1. rhombohedral Ag<sub>2</sub>S<sub>3</sub> [R-3m], under an applied pressure of 2.5 GPa: HISS D(E) averaged from about 0.2 eV below to about 0.2 eV above E<sub>F</sub> 0.288 states/eV per atom
2. tetragonal SrMg<sub>2</sub>Cu<sub>2</sub> [I4/mmm]: PBEsol D(E) averaged from about 0.2 eV below to about 0.2 eV above E<sub>F</sub> 0.552 states/eV per atom, polycrystalline shear modulus in the Voigt-Reuss-Hill approximation 19.67 GPa, Hill-averaged Young's modulus 51.80 GPa, elastic stiffness constant C<sub>11</sub> 63.96 GPa, elastic stiffness constant C<sub>12</sub> 38.54 GPa, elastic stiffness constant C<sub>13</sub> 36.21 GPa
3. CoNi2Pd [P4/mmm]: TASK D(E) averaged from about 0.2 eV below to about 0.2 eV above E<sub>F</sub> 0.897 states/eV per atom, Fermi velocity averaged over the Fermi surface 3.730 10⁵ m/s, degree of spin polarisation around E<sub>F</sub> -68.73 %, largest on-site spin moment 2.036 μB
4. Ni2RhAl3 [P3m1]: mBEEF D(E) averaged from about 0.2 eV below to about 0.2 eV above E<sub>F</sub> 0.514 states/eV per atom
5. monoclinic Hf<sub>2</sub>WS<sub>2</sub>Se<sub>4</sub> [Cm]: HSE06+D3(BJ) D(E) averaged from about 0.2 eV below to about 0.2 eV above E<sub>F</sub> 0.266 states/eV per atom
6. tetragonal Ta<sub>3</sub>Sb<sub>4</sub> [I4/mmm]: PBEsol D(E) averaged from about 0.2 eV below to about 0.2 eV above E<sub>F</sub> 0.433 states/eV per atom
7. PuIr3B2 [P6/mmm]: LDA D(E) averaged from about 0.2 eV below to about 0.2 eV above E<sub>F</sub> 1.171 states/eV per atom, degree of spin polarisation around E<sub>F</sub> 89.38 %, largest on-site spin moment 4.737 μB
8. hexagonal MoMnCo<sub>6</sub> [P-6m2]: r2SCAN (remark: doubtful) D(E) averaged from about 0.2 eV below to about 0.2 eV above E<sub>F</sub> 0.964 states/eV per atom, degree of spin polarisation around E<sub>F</sub> -21.38 %, largest on-site spin moment 3.385 μB
9. tetragonal FeRhPdMn [I-4m2], under an applied pressure of 6 GPa: PBEsol D(E) averaged from about 0.2 eV below to about 0.2 eV above E<sub>F</sub> 0.768 states/eV per atom, Fermi velocity averaged over the Fermi surface 3.025 10⁵ m/s, largest on-site spin moment 3.167 μB, degree of spin polarisation around E<sub>F</sub> 36.15 %
10. tetragonal Mn<sub>2</sub>CuPdNi<sub>2</sub> [P4/mmm], under an applied pressure of 4 GPa: HSE06 D(E) averaged from about 0.2 eV below to about 0.2 eV above E<sub>F</sub> 0.236 states/eV per atom, degree of spin polarisation around E<sub>F</sub> -14.76 %, largest on-site spin moment 4.152 μB
11. A7 P [R-3m], -3% biaxial strain in the (0001) plane: HSE12s D(E) averaged from about 0.2 eV below to about 0.2 eV above E<sub>F</sub> 0.152 states/eV per atom, Fermi velocity averaged over the Fermi surface 8.409 10⁵ m/s
12. rhombohedral Mg<sub>2</sub>RhAl<sub>3</sub> [R-3m], under an applied pressure of 10 GPa: SCAN+rVV10 D(E) averaged from about 0.2 eV below to about 0.2 eV above E<sub>F</sub> 0.276 states/eV per atom
13. cubic perovskite SrNbO3 [Pm-3m], +2% biaxial strain in the (001) plane: WC D(E) averaged from about 0.2 eV below to about 0.2 eV above E<sub>F</sub> 0.254 states/eV per atom
14. orthorhombic NbMoTe<sub>4</sub> [Amm2]: r²SCAN+rVV10 D(E) averaged from about 0.2 eV below to about 0.2 eV above E<sub>F</sub> 0.542 states/eV per atom
15. CaLa2RhO6 [R-3], -0.75% biaxial strain in the (0001) plane: r2SCAN (remark: doubtful: the average over energy may be far from the value at the Fermi level itself, and can even change the other way) D(E) averaged from about 0.2 eV below to about 0.2 eV above E<sub>F</sub> 0.493 states/eV per atom
16. WNbTe4 [#35]: HSE06 D(E) averaged from about 0.2 eV below to about 0.2 eV above E<sub>F</sub> 0.324 states/eV per atom
17. VW2S6 [Cm], on the lattice of TaW2S6: vdW-DF2 (remark: doubtful: the average over energy may be far from the value at the Fermi level itself, and can even change the other way) D(E) averaged from about 0.2 eV below to about 0.2 eV above E<sub>F</sub> 0.353 states/eV per atom
18. tetragonal Ti<sub>3</sub>Ag<sub>2</sub> [I4/mmm]: HISS D(E) averaged from about 0.2 eV below to about 0.2 eV above E<sub>F</sub> 0.713 states/eV per atom
19. hcp Al [P63/mmc], +1.8% shear strain between [0001] and [11-20]: HSEsol D(E) averaged from about 0.2 eV below to about 0.2 eV above E<sub>F</sub> 0.357 states/eV per atom, Fermi velocity averaged over the Fermi surface 16.60 10⁵ m/s
20. orthorhombic Cd<sub>2</sub>LaNi [Cmcm]: PBEsol D(E) averaged from about 0.2 eV below to about 0.2 eV above E<sub>F</sub> 0.485 states/eV per atom
21. In2N [P63mc]: PBEsol D(E) averaged from about 0.2 eV below to about 0.2 eV above E<sub>F</sub> 0.250 states/eV per atom
22. trigonal Hf<sub>5</sub>TaVC<sub>3</sub> [P3m1], under an applied pressure of 3 GPa: r2SCAN D(E) averaged from about 0.2 eV below to about 0.2 eV above E<sub>F</sub> 0.391 states/eV per atom, degree of spin polarisation around E<sub>F</sub> 16.93 %, largest on-site spin moment 2.013 μB
23. hexagonal LaNiAl [P-6m2]: rSCAN D(E) averaged from about 0.2 eV below to about 0.2 eV above E<sub>F</sub> 0.859 states/eV per atom, Fermi velocity averaged over the Fermi surface 3.875 10⁵ m/s
24. cubic CsLiLaRuO<sub>6</sub> [F-43m]: LDA D(E) averaged from about 0.2 eV below to about 0.2 eV above E<sub>F</sub> 0.509 states/eV per atom